Calculated properties

[RS-DDH] CN (Pnnm): theoretical direct band gap = 6.302 eV
[HSE] Tl2SeSO5 (No. 1), lattice parameters set to Cs2SeSO5 values: theoretical direct band gap = 4.572 eV